Relaxed structures from a DFT study of interstitial Si at the C core of the basal 90° Shockley partial in SiC (P63mc)

They can include metastable forms and reference structures, such as a clean host or a free molecule. Learned potentials proposed many of the starting structures, and made any amorphous part.

The defect in the dipole's cell (C448Si449, charge +1, net moment 1 μB), relaxed in r2SCAN:
897
Lattice="19.5304 -20.1947 -1.4829 17.7455 20.1947 1.5496 0 0 12.3107" pbc="T T T"
C 19.07 -17.974 -0.009
Si 20.861 -17.344 0.002
C 20.958 -15.45 0.014
C 15.675 -15.426 -0.006
Si 17.447 -14.805 0.004
Si 22.747 -14.82 0.024
C 17.489 -12.912 0.02
C 22.799 -12.918 0.037
Si 15.728 -12.281 0.018
Si 21.029 -12.288 0.032
C 10.425 -10.401 0.02
C 15.733 -10.401 0.031
C 21.049 -10.395 0.043
Si 13.962 -9.78 0.027
Si 19.273 -9.769 0.041
C 8.647 -7.93 0.011
C 13.948 -7.897 0.037
Si 10.418 -7.337 0.03
C 10.412 -5.477 0.043
C 31.807 -5.328 0.031
Si 6.915 -4.832 -0.008
Si 28.183 -4.582 0.036
C 6.968 -2.961 -0.03
C 33.721 -2.821 0.005
C 28.173 -2.607 0.001
Si 5.267 -2.251 -0.033
Si 31.956 -2.156 -0.016
Si 26.372 -12.309 0.055
C 26.393 -10.396 0.056
Si 24.615 -9.749 0.053
C 19.262 -7.874 0.054
C 24.618 -7.834 0.063
C 29.969 -7.835 0.051
Si 15.714 -7.279 0.052
Si 21.034 -7.239 0.061
Si 26.401 -7.182 0.065
C 15.676 -5.4 0.07
C 20.99 -5.348 0.078
C 26.39 -5.262 0.077
Si 12.144 -4.81 0.061
Si 17.427 -4.746 0.073
Si 22.758 -4.698 0.087
C 12.091 -2.905 0.074
C 17.33 -2.852 0.09
C 22.651 -2.804 0.115
Si 10.301 -2.358 0.125
Si 15.549 -2.239 0.095
Si 20.836 -2.193 0.105
Si 26.239 -2.078 0.127
C 15.305 -0.355 0.097
C 20.625 -0.308 0.125
Si 13.445 0.244 0.086
Si 18.835 0.317 0.112
Si 24.066 0.371 0.186
C 25.854 -0.221 0.295
C 9.724 -0.549 0.431
C 8.195 -0.551 1.204
C 29.611 -0.198 1.304
Si 31.397 0.383 1.431
Si 18.217 -17.335 1.528
C 18.308 -15.443 1.543
Si 14.821 -14.778 1.535
Si 7.763 -7.333 1.548
C 7.777 -5.473 1.537
C 4.401 -2.878 1.51
C 30.992 -2.766 1.535
Si 7.857 -2.382 1.492
Si 2.672 -2.216 1.5
Si 34.648 -2.193 1.542
Si 29.207 -2.055 1.502
C 2.844 -0.319 1.486
C 34.848 -0.298 1.507
Si 4.639 0.304 1.484
Si 36.641 0.329 1.532
C 4.872 2.196 1.497
C 31.571 2.273 1.505
Si 6.708 2.798 1.512
Si 33.343 2.879 1.523
Si 28.161 3.025 1.526
C 6.78 4.697 1.529
C 28.172 4.875 1.542
Si 29.94 5.455 1.542
C 12.197 9.76 1.546
Si 10.423 10.429 1.542
Si 15.766 10.393 1.548
C 15.79 12.296 1.533
C 21.093 12.286 1.545
Si 17.573 12.923 1.535
Si 22.863 12.896 1.549
Si 12.236 12.963 1.529
C 17.63 14.816 1.521
C 22.895 14.773 1.536
Si 19.417 15.447 1.525
Si 14.089 15.475 1.512
C 19.525 17.344 1.509
Si 17.779 17.989 1.499
C 23.624 -15.46 1.562
Si 20.088 -14.812 1.552
C 14.848 -12.895 1.553
C 20.139 -12.915 1.567
C 25.47 -12.936 1.589
Si 13.085 -12.27 1.551
Si 18.374 -12.289 1.563
Si 23.696 -12.29 1.58
C 13.084 -10.401 1.562
C 18.387 -10.401 1.575
C 23.72 -10.388 1.588
Si 11.31 -9.798 1.561
Si 16.615 -9.776 1.573
Si 21.94 -9.758 1.585
Si 27.286 -9.749 1.596
C 11.303 -7.931 1.566
C 16.601 -7.889 1.586
C 21.935 -7.856 1.597
C 27.295 -7.823 1.601
Si 13.06 -7.299 1.576
Si 18.367 -7.256 1.593
Si 23.713 -7.214 1.604
Si 29.078 -7.178 1.589
C 13.031 -5.42 1.589
C 18.321 -5.368 1.608
C 23.679 -5.315 1.621
C 29.092 -5.244 1.577
Si 9.541 -4.897 1.594
Si 14.775 -4.767 1.601
Si 20.081 -4.723 1.617
Si 30.92 -4.668 1.567
Si 25.457 -4.649 1.626
C 9.556 -3.063 1.64
C 14.679 -2.872 1.614
C 19.972 -2.829 1.637
Si 12.89 -2.265 1.634
Si 18.175 -2.211 1.629
C 17.969 -0.326 1.632
Si 16.16 0.295 1.625
C 10.478 2.096 1.612
C 15.941 2.185 1.604
C 21.258 2.229 1.631
C 26.426 2.395 1.635
Si 12.286 2.749 1.6
Si 17.707 2.83 1.61
Si 22.993 2.881 1.636
C 12.222 4.65 1.577
C 17.61 4.717 1.593
C 22.92 4.766 1.605
Si 8.594 5.293 1.566
Si 14.007 5.312 1.582
Si 19.376 5.363 1.596
Si 24.662 5.44 1.594
C 8.618 7.219 1.554
C 13.981 7.219 1.568
C 19.333 7.255 1.579
C 24.64 7.312 1.577
C 29.947 7.326 1.56
Si 12.192 7.845 1.558
Si 17.55 7.87 1.571
Si 22.865 7.902 1.579
Si 28.175 7.931 1.562
C 17.542 9.761 1.556
C 22.853 9.776 1.566
Si 21.082 10.399 1.56
Si 26.394 10.396 1.568
C 25.369 -2.749 1.663
Si 23.514 -2.158 1.659
C 12.575 -0.391 1.652
C 23.246 -0.279 1.711
Si 21.454 0.338 1.667
Si 10.669 0.207 1.798
Si 26.63 0.549 1.876
Si 28.827 0.551 2.806
Si 7.466 0.219 2.854
C 7.007 -2.964 3.049
Si 5.314 -2.246 3.029
C 5.583 -0.351 2.956
C 32.217 -0.268 2.985
Si 2.009 0.323 3.018
Si 34.009 0.344 3.038
C 7.652 2.118 3.016
C 2.195 2.216 3.023
C 29 2.398 3.044
Si 4.002 2.84 3.029
C 16.872 17.354 3.04
C 19.07 -17.972 3.067
Si 20.862 -17.342 3.076
C 15.674 -15.426 3.072
C 20.957 -15.449 3.09
Si 17.447 -14.805 3.083
Si 22.747 -14.82 3.099
C 17.489 -12.912 3.098
C 22.799 -12.917 3.114
Si 15.729 -12.282 3.095
Si 21.029 -12.288 3.109
Si 26.373 -12.308 3.129
C 10.425 -10.404 3.098
C 15.733 -10.403 3.107
C 21.049 -10.394 3.12
C 26.393 -10.396 3.133
Si 13.963 -9.784 3.103
Si 19.272 -9.768 3.117
Si 24.615 -9.748 3.13
C 8.646 -7.934 3.091
C 13.949 -7.904 3.111
C 19.261 -7.873 3.129
C 24.618 -7.834 3.141
C 29.969 -7.835 3.129
Si 10.421 -7.35 3.109
Si 15.71 -7.273 3.121
Si 21.033 -7.238 3.137
Si 26.401 -7.182 3.143
C 10.421 -5.499 3.123
C 15.669 -5.389 3.133
C 31.806 -5.328 3.109
Si 6.929 -4.836 3.071
Si 12.153 -4.825 3.135
Si 17.421 -4.741 3.144
Si 28.183 -4.582 3.113
C 33.72 -2.821 3.084
C 28.173 -2.608 3.079
Si 31.955 -2.156 3.063
C 13.25 2.155 3.142
C 34.182 2.236 3.062
Si 9.527 2.697 3.127
Si 15.025 2.807 3.142
Si 30.756 2.944 3.05
C 9.507 4.626 3.11
C 14.931 4.696 3.126
C 20.274 4.737 3.14
C 25.542 4.841 3.134
C 30.802 4.819 3.076
Si 5.896 5.349 3.061
Si 11.306 5.283 3.114
Si 16.705 5.344 3.128
Si 22.029 5.386 3.14
Si 27.296 5.475 3.091
C 11.299 7.205 3.1
C 16.664 7.241 3.113
C 21.992 7.273 3.121
C 27.29 7.337 3.099
Si 9.518 7.862 3.09
Si 14.876 7.858 3.105
Si 20.214 7.883 3.116
Si 25.516 7.924 3.113
C 9.531 9.782 3.082
C 14.873 9.757 3.09
C 20.201 9.767 3.101
C 25.509 9.787 3.108
Si 13.096 10.401 3.084
Si 18.429 10.396 3.094
Si 23.733 10.396 3.103
C 13.118 12.314 3.071
C 18.448 12.292 3.078
C 23.737 12.271 3.091
Si 14.91 12.931 3.07
Si 20.223 12.916 3.081
C 14.965 14.829 3.055
C 20.274 14.804 3.068
Si 22.051 15.423 3.073
Si 16.763 15.456 3.057
C 20.989 -5.347 3.152
C 26.39 -5.262 3.155
Si 22.757 -4.698 3.163
C 12.106 -2.942 3.161
C 17.318 -2.848 3.157
C 22.648 -2.803 3.19
Si 10.338 -2.393 3.2
Si 15.53 -2.235 3.15
Si 20.83 -2.192 3.177
Si 26.24 -2.077 3.205
C 15.316 -0.351 3.152
C 20.612 -0.307 3.194
Si 13.501 0.268 3.156
Si 18.811 0.318 3.171
C 18.612 2.209 3.155
C 23.871 2.263 3.182
Si 20.364 2.852 3.162
Si 25.57 2.978 3.171
Si 24.069 0.372 3.262
C 25.857 -0.221 3.373
C 9.948 -0.557 3.473
C 8.329 -0.53 4.288
C 29.609 -0.197 4.382
C 2.892 -0.316 4.536
Si 4.718 0.302 4.509
Si 31.395 0.383 4.509
Si 18.218 -17.335 4.605
C 23.628 -15.466 4.632
C 18.309 -15.443 4.62
Si 14.821 -14.778 4.613
Si 20.089 -14.812 4.63
C 14.849 -12.895 4.631
C 20.14 -12.915 4.645
Si 13.086 -12.271 4.629
Si 18.374 -12.289 4.64
C 13.085 -10.402 4.641
Si 11.311 -9.801 4.64
Si 16.615 -9.777 4.648
C 11.306 -7.938 4.648
Si 7.764 -7.331 4.628
C 7.783 -5.47 4.621
Si 30.92 -4.668 4.645
C 4.42 -2.868 4.571
C 30.991 -2.766 4.613
Si 7.915 -2.36 4.562
Si 2.689 -2.213 4.566
Si 34.648 -2.193 4.619
Si 29.206 -2.055 4.58
C 34.847 -0.298 4.584
Si 36.641 0.33 4.606
C 4.897 2.193 4.551
C 31.571 2.273 4.583
Si 6.734 2.78 4.551
Si 33.341 2.879 4.601
Si 28.161 3.026 4.604
C 6.791 4.687 4.589
C 28.172 4.875 4.62
Si 8.599 5.298 4.627
Si 29.941 5.454 4.62
C 8.619 7.222 4.626
C 13.984 7.223 4.646
C 29.947 7.326 4.637
Si 12.194 7.848 4.639
Si 28.175 7.93 4.639
C 12.198 9.762 4.626
C 17.543 9.761 4.636
C 22.853 9.775 4.645
Si 10.423 10.43 4.62
Si 15.767 10.393 4.629
Si 21.083 10.399 4.638
Si 26.393 10.394 4.647
C 15.79 12.296 4.613
C 21.095 12.286 4.623
Si 17.574 12.923 4.614
Si 22.866 12.895 4.627
Si 12.236 12.963 4.608
C 17.631 14.815 4.6
C 22.904 14.772 4.614
Si 19.417 15.447 4.603
Si 14.089 15.475 4.59
C 19.525 17.343 4.588
Si 17.781 17.99 4.577
C 17.957 19.887 4.558
C 25.471 -12.939 4.661
Si 23.698 -12.292 4.655
C 18.387 -10.401 4.652
C 23.72 -10.39 4.665
Si 21.94 -9.759 4.662
Si 27.286 -9.75 4.674
C 16.6 -7.889 4.657
C 21.935 -7.856 4.674
C 27.295 -7.824 4.679
Si 13.066 -7.311 4.651
Si 18.366 -7.256 4.667
Si 23.713 -7.214 4.681
Si 29.078 -7.179 4.667
C 13.047 -5.441 4.662
C 18.321 -5.369 4.679
C 23.679 -5.315 4.697
C 29.092 -5.244 4.655
Si 9.553 -4.909 4.664
Si 14.787 -4.776 4.675
Si 20.081 -4.723 4.691
Si 25.457 -4.649 4.703
C 9.588 -3.081 4.716
C 14.711 -2.883 4.691
C 19.973 -2.83 4.709
C 25.369 -2.749 4.739
Si 12.939 -2.282 4.684
Si 18.176 -2.213 4.695
Si 23.514 -2.159 4.733
C 12.733 -0.398 4.712
C 17.971 -0.327 4.703
Si 16.162 0.293 4.692
Si 21.454 0.338 4.735
C 10.52 2.093 4.692
C 15.942 2.184 4.689
C 21.258 2.229 4.705
C 26.426 2.395 4.713
Si 12.309 2.764 4.682
Si 17.708 2.83 4.691
Si 22.993 2.881 4.713
C 12.233 4.66 4.66
C 17.611 4.717 4.674
C 22.92 4.766 4.682
Si 14.015 5.318 4.66
Si 19.377 5.362 4.675
Si 24.662 5.44 4.671
C 19.334 7.255 4.658
C 24.64 7.312 4.655
Si 17.551 7.871 4.652
Si 22.865 7.902 4.657
C 23.246 -0.28 4.784
Si 10.911 0.208 4.809
Si 26.629 0.549 4.955
Si 28.826 0.551 5.886
C 5.578 -0.344 6.025
Si 7.449 0.243 5.978
C 19.074 -17.974 6.141
Si 20.867 -17.346 6.148
Si 6.938 -4.807 6.148
C 7.023 -2.912 6.122
Si 5.316 -2.234 6.096
Si 31.955 -2.156 6.14
C 32.217 -0.268 6.063
Si 2.025 0.322 6.072
Si 34.009 0.345 6.115
C 7.636 2.135 6.081
C 2.202 2.214 6.09
C 34.182 2.236 6.14
C 29 2.399 6.123
Si 4.011 2.834 6.09
Si 30.756 2.945 6.129
Si 5.899 5.343 6.126
C 13.119 12.313 6.149
Si 14.91 12.932 6.149
C 14.964 14.829 6.133
C 20.281 14.808 6.144
Si 22.059 15.431 6.145
Si 16.763 15.456 6.134
C 16.872 17.354 6.116
C 20.961 -15.452 6.166
C 15.675 -15.426 6.15
Si 17.447 -14.805 6.16
Si 22.752 -14.824 6.174
C 17.49 -12.912 6.176
C 22.801 -12.921 6.19
Si 15.729 -12.281 6.172
Si 21.031 -12.289 6.186
Si 26.371 -12.311 6.205
C 10.426 -10.402 6.179
C 15.734 -10.402 6.184
C 21.05 -10.395 6.198
C 26.392 -10.397 6.21
Si 13.963 -9.784 6.184
Si 19.273 -9.769 6.194
Si 24.614 -9.749 6.208
C 8.649 -7.931 6.171
C 13.95 -7.903 6.196
C 19.261 -7.874 6.205
C 24.618 -7.834 6.218
C 29.968 -7.837 6.207
Si 10.425 -7.35 6.187
Si 15.716 -7.283 6.197
Si 21.033 -7.239 6.213
Si 26.401 -7.183 6.22
C 10.431 -5.497 6.203
C 15.681 -5.405 6.207
C 20.99 -5.348 6.227
C 26.389 -5.262 6.233
C 31.806 -5.328 6.187
Si 12.18 -4.854 6.203
Si 17.431 -4.749 6.22
Si 22.758 -4.698 6.24
Si 28.182 -4.582 6.191
C 12.177 -2.986 6.228
C 17.343 -2.856 6.234
C 33.72 -2.821 6.161
C 28.172 -2.607 6.156
Si 10.425 -2.422 6.239
Si 15.568 -2.245 6.223
C 15.353 -0.359 6.244
Si 18.835 0.315 6.234
C 13.236 2.118 6.239
C 18.619 2.207 6.231
Si 9.493 2.721 6.171
Si 15.02 2.794 6.229
Si 20.369 2.852 6.239
Si 25.569 2.977 6.248
C 9.497 4.638 6.172
C 14.924 4.683 6.207
C 20.276 4.737 6.219
C 25.542 4.84 6.212
C 30.802 4.819 6.155
Si 11.299 5.274 6.191
Si 16.702 5.339 6.209
Si 22.03 5.386 6.218
Si 27.296 5.474 6.169
C 11.298 7.199 6.179
C 16.661 7.237 6.193
C 21.993 7.273 6.199
C 27.291 7.337 6.178
Si 9.518 7.859 6.166
Si 14.872 7.853 6.186
Si 20.215 7.884 6.195
Si 25.516 7.924 6.191
C 9.531 9.78 6.159
C 14.872 9.753 6.171
C 20.203 9.768 6.18
C 25.509 9.787 6.187
Si 13.096 10.4 6.163
Si 18.431 10.398 6.172
Si 23.734 10.397 6.182
C 18.451 12.294 6.156
C 23.739 12.273 6.17
Si 20.227 12.919 6.158
C 22.651 -2.804 6.266
Si 20.835 -2.194 6.25
Si 26.239 -2.078 6.282
C 20.625 -0.31 6.264
Si 13.527 0.24 6.266
Si 24.064 0.371 6.339
C 23.869 2.262 6.259
C 10.472 -0.605 6.351
C 25.853 -0.221 6.45
C 29.61 -0.197 7.46
C 4.417 -2.863 7.642
Si 2.683 -2.213 7.638
C 8.043 -0.387 7.611
C 2.87 -0.317 7.603
Si 4.679 0.302 7.583
Si 31.396 0.383 7.587
C 4.883 2.191 7.625
Si 6.71 2.791 7.631
Si 17.785 17.99 7.648
C 17.968 19.887 7.623
Si 18.221 -17.337 7.681
C 23.627 -15.468 7.712
C 18.311 -15.445 7.697
Si 14.822 -14.778 7.691
Si 20.092 -14.815 7.706
C 14.848 -12.894 7.709
C 20.141 -12.917 7.722
C 25.471 -12.94 7.741
Si 13.085 -12.27 7.707
Si 18.375 -12.29 7.718
Si 23.698 -12.293 7.733
C 13.084 -10.4 7.72
C 18.389 -10.403 7.73
C 23.72 -10.39 7.743
Si 11.311 -9.797 7.721
Si 16.617 -9.779 7.726
Si 21.94 -9.759 7.74
C 11.306 -7.927 7.731
C 16.603 -7.892 7.737
Si 7.762 -7.324 7.703
Si 13.068 -7.308 7.74
Si 18.369 -7.26 7.745
Si 29.077 -7.179 7.745
C 7.777 -5.459 7.696
C 29.092 -5.245 7.732
Si 9.535 -4.893 7.72
Si 30.92 -4.669 7.722
C 9.55 -3.048 7.734
C 30.991 -2.766 7.691
Si 13.06 -2.372 7.717
Si 7.871 -2.286 7.663
Si 34.65 -2.193 7.694
Si 29.206 -2.055 7.657
C 34.852 -0.298 7.658
Si 16.252 0.292 7.749
Si 36.648 0.329 7.677
C 31.571 2.273 7.661
Si 33.342 2.879 7.679
Si 28.16 3.026 7.682
C 12.194 4.595 7.739
C 6.782 4.692 7.664
C 28.171 4.875 7.698
Si 8.589 5.299 7.701
Si 13.99 5.29 7.737
Si 24.662 5.44 7.749
Si 29.94 5.455 7.698
C 8.617 7.221 7.702
C 13.971 7.204 7.723
C 19.334 7.255 7.736
C 24.64 7.312 7.734
C 29.947 7.326 7.715
Si 12.188 7.843 7.717
Si 17.55 7.871 7.729
Si 22.865 7.903 7.735
Si 28.175 7.931 7.719
C 12.197 9.758 7.704
C 17.543 9.761 7.713
C 22.854 9.777 7.723
Si 10.422 10.427 7.698
Si 15.766 10.392 7.707
Si 21.085 10.403 7.716
Si 26.394 10.395 7.725
C 15.791 12.295 7.69
C 21.099 12.292 7.7
Si 17.575 12.923 7.691
Si 22.871 12.905 7.703
Si 12.236 12.962 7.686
C 17.633 14.816 7.676
C 22.912 14.789 7.69
Si 19.42 15.449 7.677
Si 14.088 15.475 7.667
C 19.531 17.346 7.655
Si 27.285 -9.752 7.751
C 21.934 -7.856 7.752
C 27.295 -7.825 7.756
Si 23.713 -7.214 7.759
C 13.053 -5.424 7.758
C 18.327 -5.373 7.758
C 23.678 -5.316 7.775
Si 14.822 -4.81 7.758
Si 20.087 -4.727 7.769
Si 25.457 -4.65 7.781
C 14.789 -2.937 7.778
C 19.987 -2.834 7.787
C 25.368 -2.749 7.817
Si 18.198 -2.22 7.773
Si 23.512 -2.16 7.812
C 18.026 -0.333 7.771
Si 9.82 0.212 7.799
Si 21.45 0.336 7.816
C 10.322 2.062 7.766
C 15.956 2.18 7.767
C 21.257 2.227 7.784
C 26.426 2.395 7.79
Si 12.238 2.659 7.759
Si 17.72 2.832 7.768
Si 22.993 2.88 7.791
C 17.613 4.717 7.752
C 22.92 4.765 7.761
Si 19.379 5.363 7.753
C 12.961 -0.507 7.884
C 23.243 -0.281 7.863
Si 26.628 0.549 8.032
Si 28.826 0.551 8.963
C 32.22 -0.268 9.14
Si 7.206 0.276 9.14
C 19.074 -17.975 9.221
Si 20.866 -17.348 9.23
C 20.961 -15.454 9.245
C 15.675 -15.426 9.228
Si 17.448 -14.806 9.237
C 8.65 -7.922 9.245
Si 6.929 -4.803 9.227
C 6.999 -2.911 9.203
C 33.722 -2.821 9.238
C 28.172 -2.607 9.234
Si 5.28 -2.236 9.187
Si 31.956 -2.156 9.217
C 5.432 -0.341 9.15
Si 2.013 0.32 9.152
Si 34.013 0.344 9.191
C 2.199 2.211 9.169
C 7.551 2.155 9.196
C 34.185 2.235 9.216
C 29 2.398 9.2
Si 4.006 2.831 9.174
Si 30.756 2.945 9.206
C 30.802 4.819 9.232
Si 5.897 5.344 9.21
Si 27.296 5.475 9.247
Si 9.515 7.854 9.245
C 14.87 9.748 9.246
C 9.53 9.777 9.237
Si 13.095 10.398 9.24
Si 18.431 10.398 9.249
C 13.119 12.312 9.226
C 18.452 12.294 9.233
C 23.739 12.278 9.247
Si 14.911 12.932 9.225
Si 20.227 12.921 9.235
C 14.965 14.829 9.209
C 20.281 14.81 9.22
Si 22.059 15.436 9.22
Si 16.764 15.457 9.21
C 16.874 17.355 9.19
Si 22.751 -14.824 9.255
C 17.49 -12.912 9.253
C 22.802 -12.921 9.269
Si 15.729 -12.281 9.25
Si 21.031 -12.29 9.264
Si 26.37 -12.311 9.286
C 10.425 -10.4 9.256
C 15.735 -10.401 9.264
C 21.05 -10.396 9.276
C 26.391 -10.397 9.288
Si 13.964 -9.784 9.263
Si 19.273 -9.77 9.273
Si 24.614 -9.749 9.285
C 13.953 -7.903 9.277
C 19.261 -7.874 9.285
C 24.617 -7.834 9.296
C 29.968 -7.837 9.284
Si 10.421 -7.328 9.265
Si 15.722 -7.29 9.281
Si 21.034 -7.239 9.293
Si 26.401 -7.183 9.298
C 10.416 -5.451 9.28
C 15.693 -5.415 9.297
C 20.99 -5.348 9.309
C 26.389 -5.262 9.31
C 31.806 -5.328 9.264
Si 12.163 -4.826 9.287
Si 17.444 -4.756 9.304
Si 22.758 -4.699 9.319
Si 28.182 -4.582 9.269
C 12.122 -2.865 9.307
C 17.369 -2.865 9.319
C 22.651 -2.804 9.347
Si 10.243 -2.487 9.31
Si 15.608 -2.265 9.315
Si 20.835 -2.195 9.335
Si 11.927 -0.79 9.328
C 15.545 -0.371 9.321
Si 13.872 0.318 9.324
Si 18.829 0.313 9.333
C 13.262 2.111 9.302
C 18.618 2.204 9.313
C 23.87 2.262 9.337
Si 9.406 2.738 9.274
Si 15.039 2.825 9.301
Si 20.369 2.85 9.319
Si 25.569 2.977 9.326
C 9.47 4.643 9.26
C 14.925 4.694 9.282
C 20.276 4.736 9.296
C 25.542 4.84 9.289
Si 11.282 5.256 9.267
Si 16.705 5.345 9.285
Si 22.03 5.386 9.295
C 11.293 7.188 9.255
C 16.66 7.238 9.269
C 21.992 7.273 9.276
C 27.29 7.338 9.256
Si 14.867 7.844 9.262
Si 20.215 7.885 9.272
Si 25.516 7.925 9.269
C 20.203 9.77 9.256
C 25.509 9.79 9.265
Si 23.734 10.4 9.259
Si 26.238 -2.078 9.36
C 10.232 -0.618 9.397
C 20.621 -0.311 9.353
Si 24.064 0.37 9.418
C 25.853 -0.221 9.528
C 29.612 -0.198 10.537
C 4.399 -2.871 10.731
Si 2.667 -2.215 10.725
Si 29.207 -2.055 10.735
C 7.913 -0.39 10.682
C 2.827 -0.319 10.704
C 34.852 -0.298 10.737
Si 4.611 0.303 10.7
Si 31.398 0.383 10.664
C 4.861 2.192 10.725
C 31.572 2.273 10.738
Si 6.685 2.803 10.744
Si 14.089 15.475 10.744
C 19.529 17.346 10.732
Si 17.783 17.99 10.725
C 17.961 19.886 10.7
Si 18.22 -17.337 10.76
C 23.623 -15.463 10.797
C 18.31 -15.445 10.775
Si 14.822 -14.778 10.768
Si 20.091 -14.815 10.785
C 14.848 -12.894 10.786
C 20.141 -12.916 10.799
C 25.469 -12.936 10.823
Si 13.084 -12.269 10.785
Si 18.375 -12.29 10.796
Si 23.696 -12.291 10.813
C 13.083 -10.4 10.797
C 18.388 -10.402 10.808
C 23.719 -10.389 10.821
Si 11.31 -9.793 10.795
Si 16.617 -9.778 10.807
Si 21.94 -9.758 10.818
Si 27.286 -9.751 10.829
C 11.304 -7.921 10.801
C 16.603 -7.892 10.822
C 21.934 -7.856 10.83
C 27.295 -7.825 10.834
Si 7.762 -7.327 10.78
Si 13.063 -7.296 10.811
Si 18.369 -7.259 10.828
Si 23.713 -7.214 10.837
Si 29.078 -7.179 10.822
C 7.772 -5.464 10.771
C 13.041 -5.403 10.826
C 18.327 -5.372 10.845
C 29.092 -5.244 10.81
Si 9.522 -4.878 10.832
Si 14.815 -4.804 10.835
Si 30.92 -4.668 10.8
C 14.772 -2.932 10.848
C 30.992 -2.766 10.768
Si 7.817 -2.289 10.762
Si 34.65 -2.193 10.773
C 12.944 -0.495 10.767
Si 36.647 0.328 10.759
C 10.294 2.034 10.83
C 15.95 2.18 10.846
Si 12.222 2.647 10.831
Si 17.717 2.831 10.848
Si 33.343 2.879 10.756
Si 28.16 3.026 10.759
C 12.185 4.587 10.807
C 6.773 4.699 10.76
C 17.611 4.716 10.828
C 22.921 4.766 10.838
C 28.171 4.875 10.775
Si 8.583 5.298 10.796
Si 13.985 5.285 10.818
Si 19.378 5.363 10.83
Si 24.662 5.44 10.827
Si 29.94 5.455 10.775
C 8.615 7.22 10.787
C 13.969 7.201 10.802
C 19.333 7.255 10.812
C 24.639 7.312 10.811
C 29.947 7.327 10.793
Si 12.186 7.84 10.792
Si 17.549 7.87 10.806
Si 22.865 7.903 10.812
Si 28.174 7.932 10.796
C 12.196 9.756 10.78
C 17.543 9.761 10.79
C 22.853 9.777 10.799
Si 10.422 10.426 10.775
Si 15.766 10.391 10.782
Si 21.084 10.403 10.793
Si 26.395 10.4 10.801
C 15.791 12.295 10.766
C 21.097 12.292 10.778
Si 17.574 12.923 10.768
Si 22.868 12.906 10.782
Si 12.236 12.962 10.762
C 17.631 14.816 10.753
C 22.906 14.789 10.768
Si 19.419 15.449 10.754
C 23.679 -5.315 10.854
Si 20.086 -4.726 10.853
Si 25.457 -4.65 10.859
C 9.517 -3.021 10.872
C 19.984 -2.833 10.874
C 25.368 -2.749 10.896
Si 13.043 -2.36 10.909
Si 18.193 -2.218 10.87
Si 23.513 -2.159 10.892
C 18.013 -0.332 10.89
C 23.244 -0.28 10.943
Si 16.231 0.293 10.9
Si 21.452 0.336 10.899
C 21.258 2.227 10.864
C 26.426 2.395 10.868
Si 22.994 2.88 10.869
Si 9.666 0.202 10.961
Si 26.628 0.549 11.109
Si 28.827 0.551 12.04
C 32.219 -0.268 12.218
Si 7.173 0.25 12.21
C 5.408 -0.352 12.25
Si 2.001 0.32 12.251
Si 34.012 0.344 12.27
C 7.564 2.132 12.29
C 2.192 2.212 12.258
C 34.184 2.235 12.294
C 29 2.398 12.277
Si 3.997 2.837 12.268
Si 30.757 2.944 12.283
C 9.481 4.626 12.348
C 30.802 4.819 12.31
Si 5.893 5.35 12.298
Si 11.29 5.263 12.345
Si 27.296 5.475 12.324
C 11.294 7.192 12.331
C 16.659 7.235 12.345
C 27.29 7.338 12.333
Si 14.87 7.85 12.336
Si 9.516 7.857 12.325
Si 20.214 7.884 12.349
Si 25.516 7.926 12.345
C 9.53 9.778 12.315
C 14.871 9.751 12.321
C 20.202 9.768 12.333
C 25.508 9.791 12.34
Si 13.095 10.399 12.316
Si 18.43 10.397 12.326
Si 23.733 10.399 12.336
C 13.119 12.313 12.303
C 18.449 12.293 12.31
C 23.737 12.276 12.323
Si 14.91 12.931 12.302
Si 20.224 12.918 12.313
C 14.965 14.829 12.287
C 20.274 14.807 12.299
Si 22.05 15.429 12.302
Si 16.764 15.456 12.288
C 16.875 17.355 12.269
C 13.215 2.12 12.367
C 18.62 2.208 12.392
C 23.87 2.262 12.415
Si 9.449 2.706 12.377
Si 15.008 2.79 12.372
Si 20.369 2.852 12.397
Si 25.569 2.977 12.404
C 14.918 4.68 12.357
C 20.276 4.737 12.373
C 25.542 4.84 12.367
Si 16.698 5.337 12.36
Si 22.03 5.387 12.373
C 21.992 7.273 12.353
C 17.953 19.886 13.79
